When BaLaPt2Zn2 (space group P-3m1) is calculated with DFT (r2SCAN) (remark: metallic, and in good metals electrons carry most of the heat), the ratio of bulk modulus to shear modulus is 4.92, the compressional wave velocity is 3.09 km s⁻¹, the transverse elastic wave velocity vt is 1.23 km s⁻¹, the average elastic wave velocity vm is 1.40 km s⁻¹, the Debye temp. is 144 K and the minimum lattice thermal conductivity is 0.37 W/(m K).